Calculated properties

crystal, symmetry, system, method, remark, hole effective mass (harmonic mean over directions) [m_0]
B8 barium monoxide, -, pressure: 12 GPa, DFT-LDA, doubtful, 1.017
HfZrTiO6, P3m1, -, r²SCAN, -, 0.712